With transition-state theory with Eckart tunneling on ωB97M-V//ωB97X-D3(BJ), we obtain for the gas-phase abstraction Ir(EtCp)(cod) + H → Ir(cyclo[C(CHCH3)CHCHCHCH])(cod) + H2 (cod: 1,5-cyclooctadiene) (remark: not checked against measurements) a log10 of the per-collision reaction probability at 100 °C in the high-pressure limit of -4.7, a log10 of the per-collision reaction probability at 200 °C in the high-pressure limit of -4.2, a log10 of the per-collision reaction probability at 300 °C in the high-pressure limit of -3.9 and a log10 of the per-collision reaction probability at 400 °C in the high-pressure limit of -3.6.

Calculations on the homogeneous gas reaction in which Hf(CH3O)4 and Si2H6 swap ligands to yield HfH(CH3O)3 and CH3OSiH2SiH3 with transition-state theory with Eckart tunneling on ωB97M-V//ωB97X-D3(BJ) (remark: not checked against measurements) yield a log10 of the per-collision reaction probability at 100 °C in the high-pressure limit of -10.0, a log10 of the per-collision reaction probability at 200 °C in the high-pressure limit of -8.6, a log10 of the per-collision reaction probability at 300 °C in the high-pressure limit of -7.9 and a log10 of the per-collision reaction probability at 400 °C in the high-pressure limit of -7.3.

With transition-state theory on optB88-vdW//r2SCAN+rVV10, we obtain for the reaction N-H* + SiH2I2 → N-SiH2I* + HI on amorphous Si3N4 surface with 4.3 NH2 nm⁻² and 4.3 NH nm⁻² (1.16 nm² supercell, gas pressure 10 Pa) (remark: r2SCAN+rVV10 missed its lab check on sticking probabilities; its edge-sharing tetrahedra may be unusually reactive; one patch of a glass that a learned potential made; the slab has a lower form) a log10 of the reaction probability per impingement at T = 250 °C of -1.0.

With transition-state theory with Eckart tunneling on ωB97M-V//ωB97X-D3(BJ), we obtain for the abstraction reaction HfCl4 + SiH3 → HfCl3 + SiH3Cl in the gas phase (remark: not checked against measurements; strong spin-orbit coupling is left out) a log10 of the per-collision reaction probability at 100 °C in the high-pressure limit of -6.8, a log10 of the per-collision reaction probability at 200 °C in the high-pressure limit of -6.2, a log10 of the per-collision reaction probability at 300 °C in the high-pressure limit of -5.8 and a log10 of the per-collision reaction probability at 400 °C in the high-pressure limit of -5.5.

With transition-state theory on optB88-vdW//r2SCAN+rVV10, we obtain for the reaction O-H* + Hf(OiPr)4 → O-Hf(OiPr)3* + iPrOH (Hf(OiPr)4 = tetraisopropoxohafnium) on Mo native oxide, modeled as a-MoO3 with 4.1 OH/nm² (1.46 nm² supercell, gas pressure 10 Pa) (remark: r2SCAN+rVV10 missed its lab check on sticking probabilities; an upper limit; no saddle was found; one patch of a glass that a learned potential made; with estimated vibrations) a log10 of the reaction probability per impingement at T = 250 °C of 0.0.

With transition-state theory on r2SCAN+rVV10, we obtain for the reaction TiCl4 → TiCl4* (between the inhibitors) at a full inhibitor layer of bis(dimethylamino)dimethylsilane (bound by SiMe2(NMe2)2 → SiC6H17N2* + ½ H2; 1.9 per nm²) on bare Ru(0001) (1.57 nm² cell, gas at 10 Pa) (remark: not checked against measurements; from a constrained structure, not a true saddle; the inhibitors move aside, over an unknown barrier; the top may be a constrained point on the way into the layer; with estimated vibrations) a log10 of the reaction probability per impingement at T = 250 °C of 0.0.

With transition-state theory with Eckart tunneling on ωB97M-V//ωB97X-D3(BJ), we obtain for the gas-phase reaction MoO2Br2 + SiCl(OSiH3)3 → MoO2BrCl + SiBr(OSiH3)3 (second reactant: a molecular model of a chloride; surface modeled: silica) (remark: not checked against measurements) a log10 of the per-collision reaction probability at 100 °C in the high-pressure limit of -23.9, a log10 of the per-collision reaction probability at 200 °C in the high-pressure limit of -20.6, a log10 of the per-collision reaction probability at 300 °C in the high-pressure limit of -18.4 and a log10 of the per-collision reaction probability at 400 °C in the high-pressure limit of -16.7.

Calculations on the oxidative addition step Rh(acac)(CO) (g) + CH3CH2I (g) → Rh(C2H5)(acac)I(CO) (g) (acac: acetylacetonate) with transition-state theory with Eckart tunneling on ωB97M-V//ωB97X-D3(BJ) (remark: this method missed its lab check on rates; overstated, as the saddle lies below the reactants; may be far slower at low pressure; backside and radical paths weren't searched) yield a log10 of the per-collision reaction probability at 100 °C in the high-pressure limit of -2.5, a log10 of the per-collision reaction probability at 200 °C in the high-pressure limit of -3.3, a log10 of the per-collision reaction probability at 300 °C in the high-pressure limit of -3.8 and a log10 of the per-collision reaction probability at 400 °C in the high-pressure limit of -4.1.

With transition-state theory on HSE06-D3(BJ)//r2SCAN+rVV10, we obtain for the reaction O-H* + Ta(NMe2)5 → O-Ta(NMe2)4* + HNMe2 (Ta(NMe2)5 = pentakis(dimethylamido)tantalum) on amorphous HfO2 with 6.7 OH per nm² (1.19 nm² cell, gas at 10 Pa) (remark: r2SCAN+rVV10 missed its lab check on sticking probabilities; a lower, reacted state exists; an upper limit; no saddle was found; one patch of a glass that a learned potential made) a log10 of the reaction probability per impingement at T = 250 °C of 0.0.

Calculations on the gas-phase protolysis Ru(EtCp)2 + N2H4 → Ru(NH2NH)(EtCp) + EtCpH (EtCpH: 1-ethylcyclopentadiene) with transition-state theory with Eckart tunneling on ωB97M-V//ωB97X-D3(BJ) (remark: this method missed its lab check on rates; part of the path wasn't followed, so the barrier may be higher) yield a log10 of the per-collision reaction probability at 100 °C in the high-pressure limit of -34.2, a log10 of the per-collision reaction probability at 200 °C in the high-pressure limit of -28.2, a log10 of the per-collision reaction probability at 300 °C in the high-pressure limit of -24.3 and a log10 of the per-collision reaction probability at 400 °C in the high-pressure limit of -21.5.

Calculations on the silylation channel of the gas-phase TiBr4 + SiH4 reaction leading to Ti(SiH3)Br3 + HBr with transition-state theory with Eckart tunneling on ωB97M-V//ωB97X-D3(BJ) (remark: not checked against measurements) yield a log10 of the per-collision reaction probability at 100 °C in the high-pressure limit of -29.7, a log10 of the per-collision reaction probability at 200 °C in the high-pressure limit of -24.0, a log10 of the per-collision reaction probability at 300 °C in the high-pressure limit of -20.2 and a log10 of the per-collision reaction probability at 400 °C in the high-pressure limit of -17.6.

Calculations on the reaction O-H* + ZrCp(NMe2)3 → O-Zr(C5H5)(NMe2)2* + HNMe2 (with further changes of bonds; ZrCp(NMe2)3 = (cyclopentadienyl)tris(dimethylamido)zirconium) on a-SiO2 (4.1 OH/nm²) (1.45 nm² supercell, gas pressure 10 Pa) with transition-state theory on ωB97M-V//r2SCAN+rVV10 (remark: r2SCAN+rVV10 missed its lab check on sticking probabilities; an upper limit; no saddle was found; one patch of a glass that a learned potential made; the slab has a lower form) yield a log10 of the reaction probability per impingement at T = 250 °C of 0.0.

Calculations on the gas-phase oxidative addition PtCl2(CO) + CH3CH2I → Pt(C2H5)Cl2I(CO) with transition-state theory with Eckart tunneling on ωB97M-V//ωB97X-D3(BJ) (remark: this method missed its lab check on rates; may be far slower at low pressure; the pair may be trapped as a complex; backside and radical paths weren't searched) yield a log10 of the per-collision reaction probability at 100 °C in the high-pressure limit of -6.5, a log10 of the per-collision reaction probability at 200 °C in the high-pressure limit of -6.3, a log10 of the per-collision reaction probability at 300 °C in the high-pressure limit of -6.2 and a log10 of the per-collision reaction probability at 400 °C in the high-pressure limit of -6.0.

Calculations on the protonolysis reaction SiH3N(CH3)2(g) + HCOOH(g) → SiH3OCHO(g) + HN(CH3)2(g) with transition-state theory with Eckart tunneling on ωB97M-V//ωB97X-D3(BJ) (remark: this method missed its lab check on rates; overstated, as the saddle lies below the reactants) yield a log10 of the per-collision reaction probability at 100 °C in the high-pressure limit of -2.3, a log10 of the per-collision reaction probability at 200 °C in the high-pressure limit of -3.0, a log10 of the per-collision reaction probability at 300 °C in the high-pressure limit of -3.5 and a log10 of the per-collision reaction probability at 400 °C in the high-pressure limit of -3.8.

With transition-state theory with Eckart tunneling on ωB97M-V//ωB97X-D3(BJ), we obtain for the homogeneous gas reaction in which Hf(CH3O)4 and AlH3 swap ligands to yield HfH(CH3O)3 and AlH2(CH3O) (remark: not checked against measurements; in ωB97M-V at 300 °C it's limited by the products' separation, so only an upper bound; overstated, as the saddle lies below the reactants; the pair may be trapped as a complex) a log10 of the per-collision reaction probability at 100 °C in the high-pressure limit of -1.4, a log10 of the per-collision reaction probability at 200 °C in the high-pressure limit of -0.7, a log10 of the per-collision reaction probability at 300 °C in the high-pressure limit of -0.4 and a log10 of the per-collision reaction probability at 400 °C in the high-pressure limit of -0.2.

Calculations on the protonolysis reaction TiBr4(g) + HI(g) → TiBr3I(g) + HBr(g) with transition-state theory with Eckart tunneling on ωB97M-V//ωB97X-D3(BJ) (remark: this method missed its lab check on rates) yield a log10 of the per-collision reaction probability at 100 °C in the high-pressure limit of -13.3, a log10 of the per-collision reaction probability at 200 °C in the high-pressure limit of -11.1, a log10 of the per-collision reaction probability at 300 °C in the high-pressure limit of -9.6 and a log10 of the per-collision reaction probability at 400 °C in the high-pressure limit of -8.5.